First-principles data

Task: estimate the r²SCAN result for an O–C defect pair (O_N–C_Si) in beta-silicon nitride (P6_3/m) (charge 0, Cs symmetry, atom: the defect's O, with 2 Si as neighbours).
Answer: ∠(Si–O–Si) 131 deg

Task: estimate the HSE result for a vacancy–O defect pair (Vac_Si–O_C) in 4H-silicon carbide (on the hexagonal site of C and the quasi-cubic site of Si, net spin 2 μB at charge 0 and 1 μB at charge -1) (remark: from an extrapolated curve; such barriers missed their lab check, and real ones can be far lower).
Answer: classical electron-capture energy barrier from the crossing of the configuration-coordinate curves, initial charge 0 0.65 eV

Task: estimate the GGA-PBEsol result for polar orthorhombic (Pca21) HfO2 with Al on 12.5% of the cation sites, Ti on 6.25% of the cation sites and compensating vacancies on 3.12% of the O sites (stress-free, one quasi-random Hf26Al4Ti2O62 cell, uniform polarization reversal with the polar and spacer layers swapping roles) (remark: not checked against measurements; the polar phase is strongly distorted).
Answer: end-point energy difference of the switching path (final minus initial) at fixed dopant arrangement 8.8 meV per formula unit and spontaneous polarization Ps (half the switched charge along c) 42.6 μC cm⁻²

Q: What does r²SCAN-D4//ωB97X-D3(BJ) give for the gas-phase dissociative ionization e⁻ + tBu → Me2C=CH2⁺ + H + 2 e⁻ (parent molecule: tert-butyl radical) (remark: not checked against measurements)?
A: The thermochemical reaction threshold ΔE(0 K) is 10.48 eV.

Q: What does r²SCAN+rVV10 give for the reaction SnCl4 → SnCl3* + Cl* on OH-terminated amorphous HfO2 (6.7 OH nm⁻²) (1.19 nm² cell) (remark: one patch of a glass that a learned potential made)?
A: The newly formed Sn-O bond length in the product is 2.01 Å and the newly formed Cl-Hf bond length in the product is 2.58 Å.

Task: estimate the optB88-vdW//rev-vdW-DF2 result for the reaction Si2H6* + F* → SiH3SiH2* + HF* on Si-terminated IrSi(011) (axes b < a < c) (remark: not checked against measurements; an adsorbate has partly split).
Answer: reaction energy with each species adsorbed separately -0.14 eV

Task: estimate the rev-vdW-DF2 result for the band of the O-H stretch of weakly hydrogen-bonded OH bonded to Si (the lower in wavenumber of 2 such; one mode per cell) at the reacting site before the step O-MoCl4* + H2O → O-MoCl3(OH)* + HCl (earlier: MoCl5 binds at O-H and loses Cl as HCl) on α-cristobalite SiO2(101) slab bearing 4.9 single silanols (≡Si-OH) per square nanometer of surface (1.6 nm² cell) (remark: not checked against measurements).
Answer: absolute IR intensity A per cell (E-field perpendicular to the surface) 130 km/mol

Task: estimate the detailed balance with unit sticking on optB88-vdW//rev-vdW-DF2 result for Si2Cl6(ads) on the mixed Ni–Si termination of NiSi(010) (unit cell edges b < a < c) (remark: the same calculation in rev-vdW-DF2 missed its lab check on binding energies).
Answer: log10(k_des/s⁻¹) at 200 °C 10.1, log10(k_des/s⁻¹) at 300 °C 11.2 and log10(k_des/s⁻¹) at 400 °C 12.0

Task: estimate the HSE result for an adatom of Al on free-standing pentagonal monolayer PdSe2.
Answer: thermodynamically stable charge state with the Fermi level at mid-gap 0.00 e, maximum stable defect charge q_max 1 e and smallest stable q (signed) -1 e

Task: estimate the r²SCAN with semicore states result for a Ga atom (bonded to 4 O at 1.80 to 1.94 Å) in amorphous phase of In-Ga-Zn-O with 2:1:1 cation stoichiometry (defect-free, quenched sample 4) (remark: such values missed their lab check; a learned potential made the glass).
Answer: quadrupole interaction constant C_Q of the ⁷¹Ga nucleus -32.9 MHz

Q: What does RPBE give for Mo (molybdenum) (Im-3m) (under a constant hydrostatic tension of 2 GPa, in tension along [111], other stresses relaxed, stress and strain counted from the hydrostatic state) (remark: past the first instability in r2SCAN)?
A: The true tensile stress at 22.5% strain is 27.9 GPa, the true tensile stress at 25% strain is 27.8 GPa and the true tensile stress at 27.5% strain is 27.0 GPa.

Task: estimate the r²SCAN result for an O atom (bonded to 2 In and 2 Zn; 3.40 Å from the defect) at interstitial H (charge -1; as a hydroxyl; nearest metals In at 2.7 Å, In at 2.7 Å, In at 2.9 Å, In at 3.1 Å and Zn at 3.1 Å) in amorphous In-Zn oxide (In:Zn = 1:1) (remark: not checked against measurements; a learned potential made the glass; it may ionize in a larger cell; metals trap two of the electrons, and in HSE06 such forms are almost never as stable as charge +1; includes a lasting rearrangement of the glass; without the cell's charged background, about 0.2 eV higher per unit of positive charge; with the core hole its sign may differ).
Answer: initial-state O 1s core-level binding energy shift relative to the O average in the defect-free film 0.10 eV and change in the atom's initial-state O 1s binding energy on introducing the defect 0.15 eV

Task: estimate the transition-state theory on rev-vdW-DF2//r²SCAN+rVV10 result for the reaction C5H7O2* + H2 → Hacac + H* at a full inhibitor layer of acetylacetone (enol) (bound by Hacac + OH* → C5H7O2* + H2O; 2.8 per nm²) on OH-terminated wz-CoO(0001), 5.7 bridge-bonded OH per nm², a model for cobalt's native oxide (1.40 nm² cell, gas at 10 Pa) (remark: r2SCAN+rVV10 missed its lab check on layers' densities and losses; a higher saddle may lie on the way; this method nearly closes the oxide's gap).
Answer: log₁₀ of the net reaction rate per surface site (s⁻¹) at 150 °C, side reactions ignored -10.0, log₁₀ of the net reaction rate per surface site (s⁻¹) at 250 °C, side reactions ignored -7.4, log₁₀ of the net reaction rate per surface site (s⁻¹) at 350 °C, side reactions ignored -5.7 and log₁₀ of the net reaction rate per surface site (s⁻¹) at 450 °C, side reactions ignored -4.5

Q: What does r²SCAN with a full core hole give for an O atom (of a hydroxyl; neighbours Ga at 1.91 Å (which has 4 O), Zn at 2.08 Å (5 O), In at 2.57 Å (6 O); H at 0.997 Å; 1.0 Å from the defect) at interstitial H (charge +1; as a hydroxyl; nearest metals Ga at 2.3 Å, Ga at 2.5 Å, Zn at 2.7 Å, Ga at 3.3 Å and In at 3.3 Å) in amorphous phase of In-Ga-Zn-O with 2:1:2 cation stoichiometry (remark: such values missed their lab check; a learned potential made the glass; includes a lasting rearrangement of the glass)?
A: The O K-edge absorption onset shift relative to the same atom without the defect is 1.27 eV and the O K-edge XAS spectral centroid relative to that of the same atom in the absence of the defect is 0.96 eV.

Task: estimate the transition-state theory on r²SCAN+rVV10 result for the reaction O-H* + MoCl5 → O-MoCl4* + HCl at a full inhibitor layer of acetylacetone (enol) (bound by Hacac + OH* → C5H7O2* + H2O; 3.1 per nm²) on OH-terminated amorphous Ta2O5 (4.7 OH nm⁻²) (1.27 nm² cell, gas at 10 Pa) (remark: not checked against measurements; one patch of a glass that a learned potential made; the slab has a lower form; with estimated vibrations).
Answer: log₁₀ of the net reaction rate per surface site (s⁻¹) at 250 °C, side reactions ignored -2.8, log₁₀ of the net reaction rate per surface site (s⁻¹) at 400 °C, side reactions ignored -2.3 and log₁₀ of the net reaction rate per surface site (s⁻¹) at 550 °C, side reactions ignored -1.9

Q: What does rev-vdW-DF2 give for atomic H adsorbed on Mo/Si-terminated tetragonal MoSi2(110)?
A: The shortest H-Mo distance (adsorbate H, surface Mo) is 1.76 Å.